{"compound": "Si(110) with a monolayer of H (one on each outermost Si atom)", "system": "etch step (*Si)(*SiH)2SiH + H2O(g) → (*Si)(*SiH)SiH(OH) + *SiH2 (H2O breaking the Si-Si chain bond), 1.25 nm² supercell", "method": "HSE06-D3(BJ)//r2SCAN+rVV10 with a ωB97M-V cluster correction", "remark": "r2SCAN+rVV10 missed its lab check on barriers", "activation barrier (from the adsorbed state) [eV]": 1.94, "transition-state energy (relative to the separated reactants) [eV]": 1.81, "reverse barrier [eV]": 1.69, "overall barrier (largest rise from any state to a later one) [eV]": 1.94}
{"compound": "methylated amorphous SiO2 with 2.8 × 10¹⁴ Si-CH3/cm² and 1.4 × 10¹⁴ OH/cm² (SiOCH model)", "system": "reaction O-H* + Hf(MeCp)2Me(OMe) → O-Hf(MeCp)2Me* + MeOH (Hf(MeCp)2Me(OMe) = methoxo(methyl)bis(methylcyclopentadienyl)hafnium), 1.45 nm² surface unit cell", "method": "ωB97M-V//r2SCAN+rVV10", "remark": "r2SCAN+rVV10 missed its lab check on barriers; one patch of a glass that a learned potential made; the slab may have a lower form", "activation barrier (from the adsorbed state) [eV]": 0.54, "transition-state energy (relative to the separated reactants) [eV]": -0.62}